Computed values

According to r2SCAN with HSE06's shift, 45.4Nb2O5–36.9TiO2–8.5Ta2O5–9.2BaO glass (mol%) (remark: a learned potential made the glass) has a theoretical Tauc gap energy ET of 4.139 eV and an optical constant n at 633 nm of 2.156. According to r2SCAN with HSE06's shift, amorphous Ge26As19Sb14Se41 (remark: a learned potential made the glass; this method failed a lab check: Tauc gap, between like materials) has a theoretical Tauc gap energy ET of 0.839 eV. According to r2SCAN with HSE06's shift, Sb45Se55 glass (remark: a learned potential made the glass; this method failed a lab check: Tauc gap, between like materials) has a theoretical Tauc gap energy ET of 1.121 eV. At the r2SCAN with HSE06's shift level, 71.8TiO2–28.2Ta2O5 glass (mol%) (remark: a learned potential made the glass) shows a theoretical Tauc gap energy ET of 4.189 eV and an optical constant n at 633 nm of 2.287. At the r2SCAN with HSE06's shift level, 79TiO2–21PbO glass (mol%) (remark: a learned potential made the glass) shows a theoretical Tauc gap energy ET of 3.764 eV and an optical constant n at 633 nm of 2.404. According to r2SCAN with HSE06's shift, 58Al2O3–29La2O3–13Ta2O5 glass (mol%) (remark: a learned potential made the glass) has a theoretical Tauc gap energy ET of 5.302 eV and an optical constant n at 633 nm of 1.874. According to r2SCAN with HSE06's shift, 57SiO2–21.2Al2O3–21.8ZrO2 glass (mol%) (remark: a learned potential made the glass) has a theoretical Tauc gap energy ET of 5.748 eV and an optical constant n at 633 nm of 1.666. At the r2SCAN with HSE06's shift level, La0.81Al0.14Hf0.05O1.413N0.074 glass (remark: a learned potential made the glass) shows a theoretical Tauc gap energy ET of 3.853 eV and an optical constant n at 633 nm of 2.071. At the r2SCAN with HSE06's shift level, 55GeO2–45SiO2 glass (mol%) (remark: a learned potential made the glass) shows a theoretical Tauc gap energy ET of 5.461 eV and an optical constant n at 633 nm of 1.542. At the r2SCAN with HSE06's shift level, 77.7SnO2–18.7ZnO–3.6Ga2O3 glass (mol%) (remark: a learned potential made the glass) shows a theoretical Tauc gap energy ET of 2.161 eV and an optical constant n at 633 nm of 2.078. According to r2SCAN with HSE06's shift, Si0.66Mg0.34O1.187N0.315 glass (remark: a learned potential made the glass) has a theoretical Tauc gap energy ET of 5.644 eV and an optical constant n at 633 nm of 1.667. At the r2SCAN with HSE06's shift level, La0.71Zr0.29O0.983N0.442 glass (remark: a learned potential made the glass) shows a theoretical Tauc gap energy ET of 3.222 eV and an optical constant n at 633 nm of 2.326. According to r2SCAN with HSE06's shift, amorphous Si33Te67 (remark: a learned potential made the glass; this method failed a lab check: Tauc gap, between like materials) has a theoretical Tauc gap energy ET of 1.297 eV. According to r2SCAN with HSE06's shift, Si0.67B0.21Zr0.12O1.65N0.163 glass (remark: a learned potential made the glass) has a theoretical Tauc gap energy ET of 5.834 eV and an optical constant n at 633 nm of 1.581. At the r2SCAN with HSE06's shift level, 33.3Nb2O5–66.7ZrO2 glass (mol%) (remark: a learned potential made the glass) shows a theoretical Tauc gap energy ET of 4.345 eV and an optical constant n at 633 nm of 2.200. According to r2SCAN with HSE06's shift, Ge34Ga21Se45 glass (remark: a learned potential made the glass; this method failed a lab check: Tauc gap, between like materials) has a theoretical Tauc gap energy ET of 0.909 eV. At the r2SCAN with HSE06's shift level, amorphous Ge29As26Se30Te15 (remark: a learned potential made the glass; this method failed a lab check: Tauc gap, between like materials) shows a theoretical Tauc gap energy ET of 0.904 eV. According to r2SCAN with HSE06's shift, 60.1SiO2–28B2O3–11.9P2O5 glass (mol%) (remark: a learned potential made the glass) has a theoretical Tauc gap energy ET of 7.499 eV and an optical constant n at 633 nm of 1.466. According to r2SCAN with HSE06's shift, amorphous Si75Zr25 oxynitride with 70% N (remark: a learned potential made the glass) has a theoretical Tauc gap energy ET of 3.610 eV and an optical constant n at 633 nm of 2.118. At the r2SCAN with HSE06's shift level, amorphous Si91Sr9 oxynitride with 22% N (remark: a learned potential made the glass) shows a theoretical Tauc gap energy ET of 6.084 eV and an optical constant n at 633 nm of 1.634. At the r2SCAN with HSE06's shift level, 72.2TiO2–15.5SiO2–9.3GeO2–3.1La2O3 glass (mol%) (remark: a learned potential made the glass) shows a theoretical Tauc gap energy ET of 4.253 eV and an optical constant n at 633 nm of 2.144. At the r2SCAN with HSE06's shift level, Ge47Se30Te23 glass (remark: a learned potential made the glass; this method failed a lab check: Tauc gap, between like materials) shows a theoretical Tauc gap energy ET of 0.641 eV. At the r2SCAN with HSE06's shift level, Hf0.54Al0.46O0.812N0.638 glass (remark: a learned potential made the glass) shows a theoretical Tauc gap energy ET of 3.735 eV and an optical constant n at 633 nm of 2.220. According to r2SCAN with HSE06's shift, Si0.7Al0.22Zr0.08O0.868N0.682 glass (remark: a learned potential made the glass) has a theoretical Tauc gap energy ET of 4.365 eV and an optical constant n at 633 nm of 1.845.